First-principles data

monoclinic Ge2 O6 Sn1 (space group C2), +2.4% biaxial strain in the (001) plane, other dimensions held by HSE06@PBE -> calculated lowest direct band-gap energy E_dir 4.575 eV
tetragonal Bi1 Hf2 K1 O6 (space group P4/mmm) by MACE-MPA-0 (machine-learned potential) -> Voigt–Reuss–Hill shear modulus 64.72 GPa, isotropic Young's modulus in the Voigt–Reuss–Hill (VRH) scheme 171.9 GPa, elastic stiffness c11 289.4 GPa, elastic stiffness c12 88.77 GPa, elastic stiffness c13 103.0 GPa, elastic stiffness c33 340.9 GPa
tetragonal Ge1 Hf4 O16 Si2 Sn1 (space group P-4m2), +0.8% uniaxial strain along [001] by DFT-PBEsol -> cell volume per atom 11.5 Å³/atom
orthorhombic Ca1 O6 Sr1 Ti2 (space group Imm2), on the lattice of SrCaZr2O6 by DFT-r2SCAN -> average nearest-neighbor distance 2.009 Å, mean Ti-site bond distance (CN = 6) 2.056 Å